{"compound": "MgMn₃Ni₈Sn₄", "space_group": "Pm3̄m", "method": "GGA-PBE", "magnetic moment per atom [μB/atom]": 0.75}